Calculated properties

We ran DFT-r2SCAN on MgRh4Se8 [F-43m] and found that its ε″ (interband, 3 eV) is 12 and its ε″ (interband, 5 eV) is 6.3.
When Ba₂TeO₅ [C2, monoclinic] is calculated with DFT-r2SCAN, the energy spacing of the two uppermost valence bands is 0.31 eV.
We ran r2SCAN+U on Ti₃Co₂P₆TeO₂₄ [R3, rhombohedral] and found that its c-axis electron effective mass is 47 m0.
We ran DFT-r2SCAN on Sn₆InIr₄ [I4̄2m, tetragonal] and found that its reflectance trough wavelength is 670 nm and its R_min at the reflectivity dip is 40 %.
When Co₄YSi [P6̄m2, hexagonal] is calculated with DFT-r2SCAN, the ε1 at 633 nm is -10 and the dielectric loss factor ε″ at 633 nm wavelength is 23.
We ran DFT-r2SCAN on Sn₃PdLa [Pmn2₁, orthorhombic] and found that its calculated bandgap energy is 0.00 eV.
We ran DFT-r2SCAN on Mg₆ScCa₅ [Immm, orthorhombic] and found that its C44 is 31.2 GPa, its C55 is 6.3 GPa and its C66 is 30.4 GPa.
When V₂Sr₃O₆ [P1̄, triclinic] is calculated with r2SCAN+U, the B/G is 2.37, the speed of sound (longitudinal) is 6.01 km/s, the shear sound velocity is 3.12 km/s, the mean acoustic wave velocity is 3.50 km/s, the ΘD is 440 K and the minimum lattice thermal conductivity κ_min is 1.2 W m-1 K-1.
We ran DFT-r2SCAN on Fe3IrPt2 [P4/mmm] and found that its E_f is -0.29 eV atom⁻¹.
When CuNbHf [P4/nmm, tetragonal] is calculated with DFT-r2SCAN, the atomic volume is 17.1 A^3/atom.
When Y3PtIn5 [P-62m] is calculated with DFT-r2SCAN, the Y 4d electron count per atom (filled states) is 2.0, the barycentre of the filled part of the Y 4d band referenced to the Fermi energy is -2.20 eV, the Pt 5d electron count per atom (filled states) is 8.9, the barycentre of the filled part of the Pt 5d band referenced to the Fermi energy is -3.66 eV, the In 5s electron count per atom (filled states) is 1.0 and the barycentre of the filled part of the In 5s band referenced to the Fermi energy is -6.33 eV.
When ZnMoPoO6 [P21212] is calculated with r2SCAN+rVV10, the electron effective mass is 1.50 m0.